Simulation summary

Q: What does HSE06 hybrid DFT give for the (11-20) surface of RuPt2Al4 (space group R-3m) (10.5 Å film)?
A: The mean density of states in a window of roughly ±0.2 eV centred on EF is 0.321 states/eV per atom.

Q: What does HSE06 hybrid DFT give for a (100)-oriented surface of MgAg2Cu (space group I4/mmm) (4.0-Å-thick slab) (remark: doubtful)?
A: The mean density of states in a window of roughly ±0.2 eV centred on EF is 0.386 states/eV per atom.

Q: What does r2SCAN meta-GGA give for a (010)-oriented surface of PdAgS4 (space group P2/c) (3.9-Å-thick slab)?
A: The mean density of states in a window of roughly ±0.2 eV centred on EF is 0.387 states/eV per atom.

Task: estimate the SOGGA result for a (110)-oriented surface of Y3Ag2Al (space group P4/mmm) (7.5-Å-thick slab).
Answer: mean density of states in a window of roughly ±0.2 eV centred on EF 1.109 states/eV per atom

Q: What does DFT-LDA give for Hf3Pd2NiGaAl2 (space group Amm2)?
A: The mean density of states in a window of roughly ±0.2 eV centred on EF is 0.355 states/eV per atom.

Task: estimate the HSE06 hybrid DFT result for a (001)-oriented surface of RhPt8Al2 (space group C2/m) (11.8-Å-thick slab).
Answer: mean density of states in a window of roughly ±0.2 eV centred on EF 0.531 states/eV per atom

Q: What does GGA-PBEsol give for Mn8Co (space group I4/mmm) (remark: not the ground state; doubtful: the cells may be in different spin or electronic states, so their differences needn't come from the stated change)?
A: The mean density of states in a window of roughly ±0.2 eV centred on EF is 1.570 states/eV per atom.

Task: estimate the HSE06 hybrid DFT result for a slab model of the (010) surface of Mg2NiGa3 (roughly 8 angstroms thick, using the ordered phase's crystallographic axes, outermost magnesium atoms replaced by indium).
Answer: mean density of states in a window of roughly ±0.2 eV centred on EF 0.266 states/eV per atom